Calculated properties

r2SCAN run on TiTa3C2P2 (P3m1) finished: volume = 13 Å³/atom
PBEsol run on InGa3PBi3 (Amm2) finished: mean density of states in a window of roughly ±0.2 eV centred on EF = 0.238 states/eV per atom, G_Hill = 14.20 GPa, Hill Young's modulus EH = 38.45 GPa, Poisson's ratio (Voigt–Reuss–Hill average) = 0.354, longitudinal wave speed cL in a polycrystal = 3.046 km/s, polycrystalline transverse sound velocity = 1.447 km/s
PBEsol run on ScCd2BiO6 (R3) finished: θD from elastic constants = 411.6 K
PBEsol run on Hf5C2Ge2Sn (R3m) finished: formation energy from the elements = -0.1 eV/atom
LDA run on BVO4 (I41/amd) (remark: without LO-TO splitting) finished: top zone-centre optical mode = 1047 cm⁻¹
r2SCAN run on MgBi4O8 (P-1), (001) in-plane biaxial strain of +1% finished: E_strained − E_unstrained = 1.566 meV per atom, average in-plane stress (tensile positive) = 1.629 GPa
r2SCAN run on Sc2HfAu (P4/mmm), using the Sc2HfCu cell parameters (remark: without LO-TO splitting) finished: top zone-centre optical mode = 232 cm⁻¹
LDA run on CdRhF6 (R-3) finished: volume = 12 Å³/atom